Simulation summary

- Mo3Al in Pm-3n, No. 223, V_Mo–F complex, F adjacent to 1 Al and 2 Mo, including the cost of creating the vacancy, HF as F source with H2 as by-product, elemental reservoir for the removed Mo: r2SCAN+rVV10 on rescaled r2SCAN geometries (remark: not checked against measurements) dissolution energy neglecting zero-point vibrations 4.12 eV, energy of solution corrected for zero-point vibrations using r2SCAN frequencies 4.05 eV
- gaseous SiMe(OH)3, name: trihydroxy(methyl)silane: ωB97X-D3(BJ) Si–C interatomic distance 1.849 angstrom, minimum center–ligand bond length r(Si–O) 1.642 angstrom, longest center-to-ligand Si–O distance 1.652 angstrom, minimum bond angle θ(C–Si–O) 106 °, maximum bond angle θ(C-Si-O) 113 °, smallest angle between two Si–O bonds at the same Si atom 104 °
- RhAl(001)/PbTiO3(001)/RhAl(001) capacitor (P4mm film, Rh-terminated electrodes) under short-circuit boundary conditions, 16 cation planes thick, ending in TiO2 below and PbO above, CsCl-type RhAl strained to fit the film, abrupt single-domain model, polarized toward the top interface, at the interface that the polarization points away from: r2SCAN+rVV10 (remark: not checked against measurements; the electrode is strained by up to 7.8%) density of atomic contacts across the interface between film-side O and electrode-side Rh 13.3 per nm², smallest interatomic separation between film-side O and electrode-side Rh 2.05 angstrom, average O(film)–Rh(electrode) contact distance 2.05 angstrom, density of atomic contacts across the interface between film-side Ti and electrode-side Rh 26.6 per nm², smallest interatomic separation between film-side Ti and electrode-side Rh 3.06 angstrom, average Ti(film)–Rh(electrode) contact distance 3.06 angstrom
- rutile TiO2 codoped with 1 Pb_Ti and 2 Ta_Ti per 8 f.u., lowest-energy configuration in the search, zero-stress geometry, symmetry Cm: r2SCAN+rVV10 (remark: not checked against measurements) average Ta bond length 1.977 angstrom, shortest Ta bond length 1.871 angstrom, effective coordination number of Ta 5.6, maximum displacement d_max of Ta from its ideal site 0.11 angstrom, average Ti bond length 1.905 angstrom, shortest Ti bond length 1.779 angstrom